Calculated properties

We ran r2SCAN+rVV10 on a SrTiO3–BaZrO3 perovskite superlattice with (001) orientation (1 and 1 cation planes in turn, stress-free, space group Pc, pseudocubic axes a ≤ b) (remark: not checked against measurements) and found that its a is 4.068 Å, its cell length b is 4.068 Å, its length of lattice vector c is 4.045 Å, its formula unit volume Vfu is 66.96 Å3, its mean interoctahedral B–X–B bond angle is 167.3 degrees and its largest departure of a unit-cell angle from 90° is 0.2 degrees.

We ran r2SCAN with half a core hole on an O atom (neighbours Ga at 1.86 Å (which has 5 O), In at 2.02 Å (6 O), In at 2.11 Å (6 O)) in InGaZnO4 with an amorphous structure (sample 6, generated by quenching, no defect introduced, smeared by 1 eV, energy axis anchored to the peak position measured for ZnO) (remark: not checked against measurements; a learned potential made the glass) and found that its σ_peak (O K-edge absorption, 1st of 3 peaks) is 0.61 Mb, its O K-edge XAS peak cross-section (peak 2 of 3) is 1.20 Mb and its peak absorption cross section σ_peak at the oxygen K edge (3rd peak out of 3) is 0.41 Mb.

We ran r2SCAN+rVV10 on the etch step (*O)SiF3 + H2O(g) + H2O(g) → *OH + H2O(g) + SiF3(OH)(g) (H2O breaking the last Si-O back bond, with a second H2O as the proton's relay; once the site has reacted with 2 HF) on amorphous SiO2 with 4.1 OH per nm² (at the Si that starts bonded to F at 1.56, F at 1.57, F at 1.57 and O at 1.60 Å, whose 1.60 Å bond breaks, 1.45 nm² cell) (remark: one patch of a glass that a learned potential made; one site of one small amorphous model; the surface is metastable, as it has a lower form) and found that its computed gap between the highest occupied and lowest unoccupied levels of the thin slab before reaction, including surface states is 6.43 eV and its computed gap between the highest occupied and lowest unoccupied levels of the thin slab, surface states included, after the step and loss of any gaseous product is 6.44 eV.

When an O atom (bonded to 3 In and 1 Zn; 2.73 Å from the defect) at an O vacancy holding two H (charge +2; as one H on metal and a hydroxyl; the missing O was bonded to 3 In and 1 Zn; nearest metals In at 2.1 Å, In at 2.1 Å, In at 2.6 Å, Zn at 2.7 Å and In at 3.6 Å) in amorphous In-Ga-Zn-O (In:Ga:Zn = 5:1:3) is calculated with LAK on r2SCAN geometries (remark: such values missed their lab check; a learned potential made the glass; includes a lasting rearrangement of the glass), the ¹⁷O QCC (C_Q) is 3.36 MHz.

We ran DFT-r2SCAN on Se on O's site in Si2ON2 in Cmc21 and found that its shortest Se–Si separation, defect charge +1 is 2.27 Å, its Se dopant offset from the lattice site at q = +1 is 0.94 Å, its shortest Se–Si separation, defect charge 0 is 2.22 Å and its Se dopant offset from the lattice site at q = 0 is 0.90 Å.

When a B_Sn center in rutile tin dioxide is calculated with DFT-HSE06 (remark: not checked against measurements), the highest stable charge state is 3 e and the lowest stable charge state is -1 e.

We ran r2SCAN ΔSCF on r2SCAN+rVV10 geometries on a Cl atom (bonded to Ru of the surface) of reacted SOCl2 (split into OS (on Ru) and 2 × Cl (on Ru)) on O-precovered Ru(0001) (0.25 ML, hcp sites, 2×2) (adsorption density 0.99 nm⁻²) (remark: not checked against measurements; other products may be lower) and found that its chemical shift of the chlorine 2p3/2 binding energy relative to chlorine bonded to sulfur in SOCl2 vapour, corrected by adding the work function of the adsorbate-free surface is -4.24 eV, its Cl 2p3/2 initial-state shift vs. S-bound Cl in SOCl2(g), adsorbate-free surface work function added is -1.36 eV and its final-state contribution to the Cl 2p3/2 core-level shift relative to Cl bonded to S in gas-phase SOCl2, with the work function of the adsorbate-free surface added is -2.88 eV.

When a surface N atom (bonded to 5 Ti, and to Si of the adsorbate; level with the adsorbate-free surface's top heavy atom) beside intact adsorbed trisilylamine on clean (100)-oriented TiN surface (adsorption density 0.86 nm⁻²) is calculated with r2SCAN on r2SCAN+rVV10 geometries (remark: at best metastable, as a reacted form is lower), the Bader atomic charge q(N) in the electronic ground state is -2.04 e and the Bader charge on core-ionised N, counting the hole's positive charge is -1.64 e.

We ran harmonic transition-state theory on r2SCAN+rVV10//rev-vdW-DF2 on the reaction Al(N(CH3)2)2(CH3O)* → Al(N(CH3)2)(CH3O)* + N(CH3)2* on Al-terminated Al3Ta(110) (remark: the same calculation in rev-vdW-DF2 missed its lab check on barriers) and found that its log10(k1/s⁻¹), forward step, T = 200 °C is 3.9, its log10(k1/s⁻¹), forward step, T = 300 °C is 5.7, its log10(k1/s⁻¹), forward step, T = 400 °C is 7.0, its base-10 logarithm of the per-site reverse rate constant in s⁻¹ at 300 °C and unit coverages is 10.0 and its log10 of the probability of reaction per surface impingement from the gas at 300 °C is 0.0.

We ran scalar-relativistic MP2 on the isolated neutral Al–I diatomic system (lowest state found, E(AB) − E(A) − E(B)) (remark: not checked against measurements) and found that its interatomic potential at 1.3 Å is 39.18 eV, its interatomic potential at 1.4 Å is 26.48 eV, its interatomic potential at 1.5 Å is 17.21 eV, its interatomic potential at 1.6 Å is 10.49 eV, its interatomic potential at 1.8 Å is 2.283 eV and its interatomic potential at 2 Å is -1.668 eV.

We ran rev-vdW-DF2 on the band of the wag of SiH2 bonded to two Si (one mode per cell) at the reacting site before the step SiH2* → Si* + H2(g) (bridging the two atoms of one dimer (Si and Si)) on otherwise clean Si(001)-2×1 (2.4 nm² cell) (remark: not checked against measurements) and found that its IR intensity per cell from the dynamic dipole normal to the surface is 0.0 km/mol.

When the gas-phase reaction PtF → Pt + F is calculated with ωB97M-V//PBE0-D3(BJ) (remark: not checked against measurements; spin-orbit coupling is treated only roughly; a ground state's spin is unsure), the BDE at 298 K is 307.4 kJ mol⁻¹, the Gibbs energy change on reaction at 298 K and 1 bar is 277 kJ mol⁻¹, the Gibbs energy change on reaction at 500 K and 1 bar is 256 kJ mol⁻¹ and the Gibbs energy change on reaction at 700 K and 1 bar is 234 kJ mol⁻¹.

We ran DFT-PBEsol on tetragonal P42/nmc Hf0.5Zr0.5O2 with Sn substituting 18.8% of the cations (cell and ions relaxed to zero stress, single Hf13Zr13Sn6O64 SQS cell) (remark: the same calculation in r2SCAN+rVV10 missed its lab check) and found that its energy above the polar orthorhombic phase (Pca2_1) is 34.7 meV per formula unit.

We ran PBE0-D3(BJ)//ωB97X-D3(BJ) on gaseous Si(nPr)Cl (name: chloro(propyl)silicon) (remark: this method's mean absolute error is over its lab check's limit) and found that its adiabatic electron affinity (EA_a) is 1.03 eV.

When NH3 adsorbed on a free sheet of graphene (coverage 0.77 per nm², intact) is calculated with r2SCAN+rVV10, the net QTAIM charge of the adsorbate is 0.00 e and the work function change upon adsorption is -0.10 eV.

When an O vacancy (charge +1; the missing O was bonded to 2 In and 2 Ga; nearest metals Ga at 1.8 Å, Ga at 1.9 Å, In at 2.2 Å, In at 2.4 Å and Ga at 3.5 Å) in amorphous In-Ga-Zn-O (In:Ga:Zn = 3:2:1) is calculated with DFT-r2SCAN (remark: not checked against measurements; a learned potential made the glass; this form is never the stable one in HSE06), the square root of the second central moment of the full EPR spectrum due to In, Ga and H hyperfine interactions is 37.8 mT, the RMS field spread σB of the whole In, Ga and H EPR hyperfine pattern about its center of gravity (largest single-nucleus contribution excluded) is 23.2 mT and the effective fraction of the ~170-atom cell over which the spin is delocalised (participation ratio) is 0.056.